First-principles data

Calculations on LiCaP (space group P63/mmc) with PBEsol+D3 yield an electron effective mass of 0.47 m₀.
Calculations on BaPb2Te3 (space group P-3m1, no. 164) with revTPSS yield an electron effective mass of 0.19 m₀.
With DFT (PBEsol), we obtain for Ba2AlSbO6 (space group Fm-3m, no. 225) an electron effective mass of 0.25 m₀.
With r2SCAN meta-GGA, we obtain for MgHg2Zn2Se5 (space group Imm2) an electron effective mass of 0.08 m₀.
Calculations on MgPb3SeSTe2 (space group Pm, no. 6) with r2SCAN meta-GGA (remark: doubtful) yield an electron effective mass of 0.41 m₀.
With r2SCAN meta-GGA, we obtain for Ag2Al2S3Se (space group C2, no. 5) an electron effective mass of 0.22 m₀.
With r²SCAN+SOC, we obtain for Al2Ga3N4P (space group Imm2) an electron effective mass of 0.23 m₀.
Calculations on Pb5S3Te2 (space group I-4m2, no. 119) with LAK yield an electron effective mass of 1.43 m₀.
With r2SCAN meta-GGA, we obtain for BaHfAs2O8 (space group P-3, no. 147) an electron effective mass of 0.48 m₀.
With DFT (PBEsol), we obtain for AgSnI3 (space group P1, no. 1) (remark: doubtful) an electron effective mass of 0.24 m₀.
Calculations on PbBi2O4 (space group R-3m) with r²SCAN+rVV10 yield an electron effective mass of 1.07 m₀.
Calculations on Ca3Sb2S4Te2 (space group R-3m, no. 166) with SCAN+rVV10 yield an electron effective mass of 0.23 m₀.
Calculations on Ag2GeS3 (space group Cc, no. 9) with MGGAC yield an electron effective mass of 0.22 m₀.
With r²SCAN+rVV10, we obtain for RaPbTeO6 (space group P312, no. 149) an electron effective mass of 0.41 m₀.
With DFT-LDA, we obtain for HgZn2Te3 (space group C2, no. 5) (remark: doubtful: the gap is so narrow that the bands may be inverted) an electron effective mass of 0.20 m₀.
Calculations on Y3AlIn2O9 (space group Cc, no. 9) with r2SCAN meta-GGA yield an electron effective mass of 0.43 m₀.
Calculations on LaLu3N2Se2F2 (space group Cm, no. 8) with DFT (PBEsol) (remark: doubtful) yield an electron effective mass of 0.84 m₀.
With DFT (PBEsol), we obtain for CuGa3P2Te2 (space group P-4m2) (remark: doubtful: the gap is so narrow that the bands may be inverted) an electron effective mass of 0.08 m₀.
With GLLB-SC, we obtain for Be2MgHgSe4 (space group I-4) an electron effective mass of 0.21 m₀.
With rev-vdW-DF2, we obtain for K2Li2SnTe4 (space group C222, no. 21) an electron effective mass of 0.25 m₀.
With LDA (VWN), we obtain for Sr2SH2 (space group I4/mmm, no. 139) an electron effective mass of 0.43 m₀.
With r2SCAN meta-GGA, we obtain for HgZn3STe3 (space group Amm2, no. 38) an electron effective mass of 0.08 m₀.
With optB88-vdW+U, we obtain for LuAuO2 (space group P63/mmc, no. 194) an electron effective mass of 0.59 m₀.
Calculations on half-Heusler HfRhAs (space group F-43m) with DFT (PBEsol) (remark: doubtful: two programs disagree under PBEsol) yield an electron effective mass of 0.16 m₀.